compound & symmetry & system & functional & remark & result \\
\hline
ordered KTa$_{0.5}$Nb$_{0.5}$O$_{3}$ & No. 123 & Mo$_\text{Ta}$ defect, 1 in 4 & GGA-PBEsol & - & substitution energy 3.36 eV \\
TiS2 & P-3m1 & P substituting for S, 1 in 18 & PBE+D3(BJ) & - & lattice constant a 3.358 Å; lattice constant c 5.442 Å; mean distance from the doped site to its 3 nearest neighbours 2.437 Å; change in volume per atom -1.360 % \\
GaYSe$_{3}$ & No. 156 & neutral V$_\text{Se}$ defect (next to 3 Ga), 35-atom cell, from the pure elements & DFT-LDA & doubtful: it includes the strain energy of another functional's geometry & formation energy 3.06 eV \\
AlCu$_{2}$Co$_{2}$(110) surface & No. 44 & 8.3 Å film & DFT-LDA & - & work function 4.93 eV \\
ordered Cd$_{0.8}$Zn$_{0.2}$S$_{0.6}$Se$_{0.4}$(100) surface & No. 44 & 6.2 Å film & HSE06+D3(BJ) & - & electron affinity 3.68 eV \\
In2Ga4ScAlO12 & P1 & - & r²SCAN & doubtful: it includes the strain energy of another functional's geometry & energy of mixing from InGa2AlO6 and InGa2ScO6 in the Cm structure 6.561 meV/atom \\
PtSSe & No. 156 & Bi$_\text{Se}$ defect (site 2 of 5), 20% Bi & rVV10 & - & density of states within about 0.4 eV of the Fermi level 0.264 states/eV per atom \\
WSBr & F-43m & (001) surface, 15.1 Å film & PET-OMat-S (machine-learned potential) & - & surface energy 0.20 J/m² \\
ordered W$_{0.5}$Mo$_{0.5}$O$_{3}$ & No. 6 & sheet, 2 layers & r²SCAN & - & hole mass (harmonic mean over directions) 1.196 m_e \\
Ga$_{3}$Ti & No. 221 & - & WC & - & density of states within about 0.2 eV of the Fermi level 0.554 states/eV per atom; mean Fermi velocity 5.723 10⁵ m/s \\
ordered In$_{0.5}$Al$_{0.5}$Sb(11-20) surface & No. 156 & 6.7 Å film & GGA-PBEsol & - & ionization potential 4.98 eV \\
MgCaO$_{4}$ & No. 14 & neutral V$_\text{Mg}$ defect, 24-atom cell & GGA-PBEsol & - & mean outward shift of the defect site's first shell of neighbours 0.172 Å; largest shift of a host atom 0.289 Å \\
ordered Hf$_{0.5}$Zr$_{0.5}$SnO$_{4}$ & No. 16 & - & GGA-PBE & doubtful: the cell and its end members may not have kept one structure & energy of mixing from HfZr3O8 and HfSn3O8 in the P-42m structure -4.386 meV/atom \\
GaScO$_{3}$ & No. 161 & - & GGA-PBE & - & density 4.902 g/cm³; mean distance to the nearest neighbour 1.980 Å; lattice constant a 5.229 Å; lattice constant c 13.96 Å; mean distance from Sc to its 6 nearest neighbours 2.134 Å; mean distance from Ga to its 6 nearest neighbours 2.053 Å \\
ordered In$_{0.75}$Ga$_{0.25}$N & No. 156 & Al$_\text{Ga}$ defect, 1 in 4 & GGA-PBE & - & lattice constant a 3.485 Å; lattice constant c 11.36 Å; mean distance from the doped site to its 4 nearest neighbours 1.996 Å; change in volume per atom -0.557 % \\
RuCu$_{3}$ & No. 221 & - & GGA-PBEsol & - & volume 12.0 Å³ per atom \\